Ca2PbTe3 (P-3m1) by PET-OMAD-S (machine-learned potential) -> cell volume per atom 32.1 Å³/atom
ordered Si2.5Ge1.5C (R3m, No. 160), at 6 GPa by GFN1-xTB (tight binding) -> mean density of states in a window of roughly ±0.2 eV centred on EF 0.132 states/eV per atom
BaAgSi3 (I4mm, No. 107) by mBEEF -> cell volume per atom 20.7 Å³/atom
ZrPdIn (P63/mmc) by DFT (r2SCAN) -> softest optical mode frequency at q = 0 (negative if unstable) 67.78 cm⁻¹